First-principles data

- MnFeF$_5$ (space group Pmma), (100) surface: r2SCAN+U surface energy 0.46 J/m2
- Sc2WMn6 (space group I41/amd): DFT (r2SCAN) volume 15.4 Å³/atom
- Zr$_3$TaWN$_3$ (space group P4/nmm): DFT (r2SCAN) magnetic moment 0.00 μB/atom
- Ti$_2$Mn$_2$FeAl (space group Cmcm), double counting: fixed, bands: pbesol, kelvin: 600: PBEsol+DMFT at 600 K with a fixed double counting, paramagnetic paramagnet's gap by DMFT 0.0 eV, mass enhancement by DMFT 2.48, electronic heat capacity coefficient γ by DMFT, per formula unit 57.5 mJ/(mol K²), paramagnet's largest lasting local moment along one axis by DMFT 1.39 μB, largest instantaneous local moment along one axis by DMFT 2.46 μB
- Ni2TeO6 (space group P312): DFT (r2SCAN) volume 12.0 Å³/atom
- MgInZrN$_3$ (space group P2$_1$/m): DFT (r2SCAN) calculated least direct gap 1.45 eV
- FeNbO$_4$ (iron orthoniobate) (space group C2/m): DFT (r2SCAN) bulk modulus 177 GPa
- NiZrSe$_5$ (space group P2$_1$/m): r2SCAN+rVV10 formation energy -0.82 eV/atom
- NaCuHfS$_3$ (space group Cmcm): DFT (r2SCAN) density 5.18 g/cm³, energy above competing phases 7 meV/atom, cohesive energy 4.76 eV/atom
- EuPtTiTe$_5$ (space group C2/m): DFT (r2SCAN) volume 31.5 Å³/atom
- YBiSnO$_6$ (space group P2$_1$/c): r2SCAN+rVV10 calculated least direct gap 1.78 eV
- Ti8Si (space group P-3m1): DFT (r2SCAN) (remark: the magnetic order is undecided) largest atomic moment 0.60 μB, magnetisation 0.00 T, size of the spin polarisation at Fermi level 0.00 %
- arsenolite (As4O6) (space group Fd-3m): DFT (r2SCAN) formation energy -1.26 eV/atom [measured: formation enthalpy -656.8 kJ/mol for As2O3 (arsenolite, 298 K)]
- Co$_3$Sn$_7$ (space group Im-3m): DFT (r2SCAN) volume 19.3 Å³/atom
- AgTiVO$_5$ (space group Pnma): PET-MAD, harmonic, on a structure that the potential relaxed and DFT didn't lowest optical phonon at Γ (negative if imaginary) by a learned potential 18 cm⁻¹, highest phonon at Γ without the LO shift by a learned potential 884 cm⁻¹, lowest phonon among the waves that double the cell (negative if imaginary) by a learned potential 27 cm⁻¹, most imaginary phonon (negative, or 0 if there is none) by a learned potential 0 cm⁻¹, top of the phonon spectrum by a learned potential 923 cm⁻¹, mean phonon frequency by a learned potential 344 cm⁻¹
- La$_2$VO$_5$ (space group P2$_1$/m): r2SCAN+U formation energy -3.37 eV/atom
- NaFe$_2$CrOF$_8$ (space group Pnma), (110) surface: r2SCAN+U surface energy 0.65 J/m2
- SnVO$_2$ (space group P2$_1$/c): r2SCAN+U+rVV10 formation energy -1.90 eV/atom
- ordered In$_{0.5}$Al$_{1.5}$O$_3$ (space group R-3): DFT (r2SCAN) volume 9.5 Å³/atom
- PaMn2GaGe (space group I4mm), (110) surface: DFT (r2SCAN) surface energy 1.78 J/m2
- CuNi$_9$O$_{10}$ (space group P-1): r2SCAN+U bulk modulus 209 GPa
- BaFe$_2$O$_3$(OH)$_2$·9H$_2$O (space group P-1): r2SCAN+U+rVV10 shear modulus 11 GPa, Young's modulus 29 GPa
- Ni$_9$Ge (space group P-1): DFT (r2SCAN) volume 10.7 Å³/atom
- Co4RhPt3 (space group P4/mmm): DFT (r2SCAN) largest atomic moment 2.23 μB, magnetisation 1.15 T, size of the spin polarisation at Fermi level 58 %, lead of parallel spins over the best other order 57 meV per magnetic atom